formula & symmetry & system & functional & remark & result \\
\hline
delafossite LaCuO2 & - & neutral native Cu interstitial, under -1.5% of biaxial strain in the (0001) plane (on the ordered crystal's own axes), 28-atom cell & r2SCAN meta-GGA & - & total magnetic moment per cell 1 μ_B; highest spin moment of any atom 0.092 μ_B \\
Ti8C5 & R-3m, no. 166 & neutral Ti monovacancy (4-fold site), 26-atom cell, Ti-rich & r2SCAN meta-GGA & - & energy of formation 6.18 eV \\
HfSnO4 & Cmmm, no. 65 & (010) surface, 10.4 Å film & DFT (PBE) & - & mean NN distance 2.035 Å; distance between the top and bottom atomic planes of the slab 9.610 Å; shortest interatomic distance 1.984 Å \\
full-Heusler VMn2Si & - & (110) surface, 4.0 Å film & DFT (PBEsol) & doubtful & average DOS within approximately ±0.2 eV of the Fermi level 0.818 states/eV per atom; spin polarization near EF -36.34 %; highest spin moment of any atom 1.876 μ_B \\